crystal & space group & method & states at the Fermi level per eV per atom of its element (Hf 5d) & states at the Fermi level per eV per atom of its element (Sb 5s) & states at the Fermi level per eV per atom of its element (Sb 5p) & states at the Fermi level per eV per atom of its element (As 4s) & states at the Fermi level per eV per atom of its element (As 4p) \\
\hline
tetragonal HfSbAs & P4/nmm & DFT-r2SCAN & 0.53 & 0.020 & 0.36 & 0.064 & 0.24 \\